## C16H12F3NO3 (space group P-1)
r2SCAN+rVV10 results
ΔE(VB1–VB2): 0.05 eV

## Pd2ScSi2 (space group I4/mmm)
r2SCAN results
N_3d(EF) of Sc in states/(eV·Sc atom): 0.80
N_4d(EF) of Pd in states/(eV·Pd atom): 0.39
N_3p(EF) of Si in states/(eV·Si atom): 0.34

## Ba2Bi3InPd4 (space group P-4m2)
r2SCAN+rVV10 results
L* value: 74
color coordinate a*: 11
b* coordinate in CIELAB colour space: 19
C*: 22

## SrSi6N8 (space group Imm2)
r2SCAN shifted to the HSE06 gap results
refractive index n along [100] at λ = 589 nm: 2.05
refractive index n along [010] at λ = 589 nm: 2.05
refractive index along the c axis at 589 nm: 2.09

## Ca2Au2Bi (space group P4/mbm)
r2SCAN+rVV10 results
Im ε_inter at ħω = 0.5 eV: 20
Im ε_inter at ħω = 0.75 eV: 11
Im ε_inter at ħω = 1 eV: 28
Im ε_inter at ħω = 1.25 eV: 19
Im ε_inter at ħω = 1.5 eV: 11
Im ε_inter at ħω = 2 eV: 23

## Br7Ce2K (space group Cmmm)
r2SCAN+U results
density of states effective mass for electrons: 38 m₀
effective density of states for electrons at T = 300 K: 5.9e+21 cm^-3
splitting between the lowest CB and the next like-spin CB: 0.00 eV
mdh*: 30 m₀
effective DOS Nv (T = 300 K): 4.1e+21 cm^-3
energy offset ΔE to the next same-spin valence band: 0.00 eV

## AgY4Zn3 (space group P4/mmm)
r2SCAN results
per-atom electron population of the occupied Y(4d) states: 2.4
normalized first moment of the occupied Y 4d projected density of states about EF: -1.77 eV
per-atom electron population of the occupied Ag(4d) states: 9.7
normalized first moment of the occupied Ag 4d projected density of states about EF: -5.27 eV
per-atom electron population of the occupied Zn(3d) states: 9.9
normalized first moment of the occupied Zn 3d projected density of states about EF: -7.20 eV

## Cd2AuPuO6 (space group C2/m)
r2SCAN results
magnetization: 0.24 T

## Cr5KTe8 (space group C2/m)
r2SCAN+rVV10 results
Fermi-level density of states g(EF) in the presence of SOC: 0.29 per eV per atom

## MgNi2O4 (space group I4_1/a)
r2SCAN+U results
band-gap shift per unit pressure: 5.8 meV/GPa
calculated V(dE_g/dV): -1.02 eV
calculated derivative of the smallest direct gap with respect to ln V: -1.43 eV
volume scaling exponent of the magnetic moment: 0.99
bulk modulus of elasticity: 177 GPa

## Ca3La2Te6Y (space group C2/m)
r2SCAN+rVV10 results
average QTAIM charge of Ca: 1.43 e
average QTAIM charge of La: 1.50 e
average QTAIM charge of Y: 1.74 e
average QTAIM charge of Te: -1.50 e

## NiPtRh (space group I4mm)
r2SCAN results
Im ε_inter at ħω = 0.5 eV: 135
Im ε_inter at ħω = 0.75 eV: 84
Im ε_inter at ħω = 1 eV: 53
Im ε_inter at ħω = 1.25 eV: 44
Im ε_inter at ħω = 1.5 eV: 36
Im ε_inter at ħω = 2 eV: 27

## Ba2SrSbO6 (space group R-3)
r2SCAN results
per-atom electron population of the occupied O(2p) states: 5.2
normalized first moment of the occupied O 2p projected density of states about EF: -1.47 eV

## Cl4CuPbRb (space group P2_1/m)
r2SCAN+rVV10 results
average QTAIM charge of Rb: 0.87 e
average QTAIM charge of Pb: 1.30 e
average QTAIM charge of Cu: 0.61 e
average QTAIM charge of Cl: -0.70 e

## La3Zn4Sn4 (space group C2/m)
r2SCAN results
mean atoms-in-molecules (AIM) basin volume for La: 24.7 Å3
mean atoms-in-molecules (AIM) basin volume for Zn: 19.8 Å3
mean atoms-in-molecules (AIM) basin volume for Sn: 30.5 Å3

## rock-salt LiBr (space group Fm-3m)
r2SCAN results
density of states effective mass for electrons: 0.36 m₀
effective density of states for electrons at T = 300 K: 5.5e+18 cm^-3
hole effective mass: 1.4 m₀
mdh*: 8.9 m₀
effective DOS Nv (T = 300 K): 6.7e+20 cm^-3
ΔE(VB1–VB2): 0.00 eV

## Cl3ErNY (space group C2/m)
HSE06 results
remark: 4f levels left out
calculated min. direct gap: 3.84 eV

## shannonite (dilead oxycarbonate)
r2SCAN results
ΔE(VB1–VB2): 0.00 eV

## Cl8K2Sn3 (space group C2/m)
r2SCAN+rVV10 results
mean atoms-in-molecules (AIM) basin volume for K: 21.9 Å3
mean atoms-in-molecules (AIM) basin volume for Sn: 22.2 Å3
mean atoms-in-molecules (AIM) basin volume for Cl: 34.6 Å3

## C14H14Cl2N2O4 (space group P-1)
r2SCAN+rVV10 shifted to the HSE06 gap results
n (λ = 589 nm, E at 42° to a): 1.68
refractive index for 589 nm light polarised at an angle of 48° to the b-axis: 1.74
refractive index at 589 nm at 35° to the c axis: 1.77

## AgFe2S3 (space group P2_1/c)
r2SCAN results
maximum spin moment within an atomic sphere: 3.24 μB
stabilization energy of the best altermagnetic state over the best competing magnetic state: -151 meV per magnetic atom

## LaCoN (space group P42/mmc)
r2SCAN results
cell volume per atom: 16.6 A^3/atom

## CuCrHfS4 (space group Cm)
r2SCAN results
Pugh's ratio B/G: 2.07
longitudinal sound velocity: 4.61 km/s
transverse sound velocity: 2.50 km/s
mean sound speed: 2.79 km/s
T_Debye: 308 K
minimum phonon thermal conductivity: 0.74 W m-1 K-1

## Au2CaGaIn (space group P4/nmm)
r2SCAN results
E_f: -0.54 eV atom⁻¹

## O8Pb5Te (space group P2_1/c)
r2SCAN shifted to the HSE06 gap results
refractive index at 589 nm at 4° to the c axis: 2.37
refractive index n along [010] at λ = 589 nm: 2.38
refractive index at 589 nm nearly parallel to a*: 2.40

## NbO8SrV2 (space group P-3m1)
r2SCAN+U results
G: 29.2 GPa
E-modulus: 77.7 GPa
Poisson ratio: 0.33
density: 3.74 g/cm3
bulk modulus of elasticity: 74.8 GPa
A^U: 1.3

## RbTlSrCl6 (space group P-31c)
r2SCAN+rVV10 results
me* in the ab plane: 1.8 m₀
electron effective mass along c: 2.5 m₀

## AuCdSr (space group Pnma)
r2SCAN results
absorption cross section per particle volume (C_abs/V) for a small sphere immersed in water, 400 to 700 nm: 25 μm²/μm³
absorption cross section per particle volume (C_abs/V) for a small sphere immersed in water, 700 to 1350 nm: 6.5 μm²/μm³

## Ag4Au3In (space group C2/m)
r2SCAN results
absorption cross section per particle volume (C_abs/V) for a small sphere immersed in water, 400 to 700 nm: 27 μm²/μm³
absorption cross section per particle volume (C_abs/V) for a small sphere immersed in water, 700 to 1350 nm: 1.7 μm²/μm³

## Ca6O2Sb3 (space group I4/mmm)
r2SCAN+rVV10 results
DOS at EF: 0.43 per eV per atom

## C6H4ClIO (space group P2_1/c)
r2SCAN+rVV10 shifted to the HSE06 gap results
refractive index n along [010] at λ = 589 nm: 1.74
n (λ = 589 nm, E at 35° to a): 1.89
refractive index at 589 nm at 17° to the c axis: 2.09

## Sr4Fe3InO12 (space group Im-3m)
r2SCAN+U results
wavelength of the reflectance dip: 650 nm
reflectance at the dip: 16 %